Crystal & Symmetry & Theory & Remark & E_f [eV atom⁻¹] \\
\hline
Nb2CoRuAl & No. 15 & HSE06 & - & -0.18 \\
MgRh4Zn3 & R-3m & r2SCAN+rVV10 & - & -0.44 \\
TiTa2Nb3Ge3 & No. 146 & MS1 & - & -0.04 \\
Nb14PtSn & No. 65 & PBEsol & - & -0.12 \\
Zr2MoAu & P4/mmm & r2SCAN & - & -0.37 \\
MgCd2Se3 & Cc & r2SCAN+rVV10 & doubtful: it includes the strain energy of another functional's geometry & -0.96 \\
tI32-BaGe3 & - & MACE-MPA-0 (machine-learned potential) & - & -0.30 \\
La3Al4Ge2 & No. 12 & PET-OMat-S (machine-learned potential) & - & -0.64 \\
MgPb7Se8 & No. 12 & PBEsol & - & -0.61 \\
Ti5Ni6Al & No. 71 & MACE-MPA-0 (machine-learned potential) & - & -0.43 \\
Zr8Pd5Pt3Sn2Ge2Si4 & No. 8 & r2SCAN & - & -0.95 \\
CsK2InBr4 & No. 139 & r2SCAN+rVV10 & - & -1.79 \\
NaLi3Ru4O8 & No. 12 & r2SCAN & - & -1.38 \\
Ti2SiAsTe2 & No. 115 & rVV10 & - & -0.53 \\
Sr2CdBiSb & No. 36 & MACE-MPA-0 (machine-learned potential) & - & -0.78 \\
CaCo4Sn6 & No. 121 & PET-OMat-S (machine-learned potential) & - & -0.22 \\
SrRhGa & No. 129 & LDA & doubtful: it includes the strain energy of another functional's geometry & -0.66 \\
Tl2MnBr6 & No. 225 & GAM & doubtful: it includes the strain energy of another functional's geometry & -0.74 \\
Ru5Rh & No. 8 & HSE06 & doubtful: it includes the strain energy of another functional's geometry & 0.02 \\
Ti3S5Te & No. 157 & vdW-DF-cx & doubtful: it includes the strain energy of another functional's geometry & -1.52 \\
Zr3Ti4As4 & No. 71 & r2SCAN & - & -1.02 \\
Rh2ZnB & Cmcm & PET-OMat-S (machine-learned potential) & - & -0.43 \\
Ti3Pd3Si2Ge & No. 174 & PET-MAD-S 1.6 (machine-learned potential) & - & -0.80 \\
Li2SiTeSe2 & Cmc21 & HSE06 & - & -0.88 \\